Simulation summary

With HSE06, as a correction to r²SCAN, we obtain for the (10$\bar{1}$1) face of β-LaSc$_{3}$(BO$_{3}$)$_{4}$ an E$_{vac}$ − E$_{C}$ (HSE06) of 1.31 eV and an ionisation energy calculated with HSE06 of 7.69 eV.